Computed values

| Crystal | Space group | System | Theory | E_surf [J m-2] |
|---|---|---|---|---|
| (110)-oriented Al5Co4Ni surface | P4/mmm | film 8.0 angstroms in thickness | DFT (r2SCAN) | 2.27 |